DFT results

formula & space group & system & method & DOS within ~0.2 eV of E_F [states/eV per atom] \\
\hline
boron monophosphide & - & (10-10)-oriented slab, ~8 Å thick, outermost B replaced by Ga & RPBE & 0.338 \\
rock-salt yttrium monobismuthide & Fm-3m & - & DFT-r2SCAN & 0.114 \\
PtPdSi & C2/m & (100) surface, 6.5 Å film & DFT-r2SCAN & 0.250 \\
MoGeSi(100) surface & I4mm & 8.2 Å thick & DFT-PBEsol & 0.661 \\